- EuCrO3, slab cut parallel to the (001) plane, around 8 angstroms thick, outermost oxygen swapped out for selenium: PBEsol magnetic moment 1.80 μ_B/atom
- Mn2CoS3O3 (space group Cm, monoclinic): HSE06 magnetic moment 0.57 μ_B/atom
- La2CoRhO6 (space group R-3, rhombohedral): HISS magnetic moment 0.40 μ_B/atom
- Pd2NiAu(10-10) (space group R-3m, rhombohedral), 4.8 Å thin film: HISS magnetic moment 0.43 μ_B/atom
- V5MoFe4 (space group P4/mmm), (110) surface, 6.2 Å film: r2SCAN (remark: doubtful) magnetic moment 0.08 μ_B/atom
- TmAgSe2 (space group P2_12_12_1, orthorhombic): MS-PBEl magnetic moment 0.47 μ_B/atom
- KIrF6, (11-20) film, about 8 Å thick (on the ordered crystal's own axes): HISS magnetic moment 0.25 μ_B/atom
- AgCrP2S6 (space group P2/c, monoclinic), isolated sheet, 1 monolayer: rVV10 (remark: not the ground state) magnetic moment 0.30 μ_B/atom
- PrGeSi (space group Imma, orthorhombic): PBEsol+U+SOC (remark: doubtful: the cells may differ in a second way, such as a distortion that only some of them made, so their differences needn't come from the stated change) magnetic moment 0.67 μ_B/atom
- Co3Ni3Cu (space group P6_3/m, hexagonal): LDA magnetic moment 0.96 μ_B/atom
- FeIr4Rh3 (space group C2/m), (010) surface, 5.4 Å film: PBEsol magnetic moment 0.34 μ_B/atom
- FePtNi2 (space group I-4m2), (100) surface, 5.4 Å film: r2SCAN+rVV10 magnetic moment 1.33 μ_B/atom
- Pr2Pt2In(100) (space group P4/mbm, tetragonal), 3.9 Å thin film: PBEsol magnetic moment 1.00 μ_B/atom
- HfMn4As2(001) (space group P4_2/mnm, tetragonal), 9.4 Å thin film: r2SCAN magnetic moment 1.47 μ_B/atom
- Ti2CoPd(110) (space group P4/mmm, tetragonal), 5.9 Å thin film: r2SCAN (remark: doubtful) magnetic moment 0.09 μ_B/atom
- Fe4P2O11 (space group P-1, triclinic): HSE06 (remark: not the ground state) magnetic moment 1.18 μ_B/atom